Simulation summary

r²SCAN+SOC run on RbCd5 (P6/mmm) finished: mean density of states in a window of roughly ±0.2 eV centred on E_F = 0.407 states/eV per atom
HSE06 run on In3AlAs4 (Pmm2) finished: volume = 26.9 Å3/atom
PBEsol run on Ca2ZnO3 (Cmc2_1) finished: Debye temperature from elastic wave velocities = 402.5 K
PBEsol run on Hf4SnPbAs6 (I-42m), +1.6% biaxial strain in the (100) plane finished: mean biaxial stress (tension positive) = 3.957 GPa
r²SCAN run on Mn3NiN (P-4m2) finished: ΔH_f = -0.38 eV/atom
PBEsol run on MgNb2Ni3 (P4/mmm), -1.6% biaxial strain in the (001) plane finished: lowest optical-branch frequency at the BZ center (negative for an imaginary mode) = 97.35 cm-1
r²SCAN+D3(BJ)-ATM run on Lu2AgP2O (C2/m) finished: volume = 17.5 Å3/atom
r²SCAN run on Zn6S5Te (Cm) (remark: without LO-TO splitting) finished: highest optical phonon frequency at Γ = 337 cm-1
r²SCAN run on Sn3Ge4C (P3m1), +2% uniaxial strain along [0001], other dimensions held (remark: without LO-TO splitting) finished: highest optical phonon frequency at Γ = 550 cm-1
r²SCAN run on Cd2Hg2S3Se (Amm2) finished: harmonic mean of the directional hole effective masses = 0.157 mₑ
PBEsol run on MnTe (Cmc2_1), +2.4% biaxial strain in the (100) plane, other dimensions held finished: max. Γ phonon freq. (computed cell) = 186.2 cm-1, largest atomic spin magnetic moment = 4.209 Bohr magnetons, energy difference ΔE with respect to the unstrained lattice = 9.190 meV per atom, mean biaxial stress (tension positive) = 2.028 GPa [experiment: unstrained MnTe (NiAs type, P63/mmc): ordered moment 5 μB (for Mn)]
LDA run on LaAlGe2 (P-3m1) finished: volume = 21.9 Å3/atom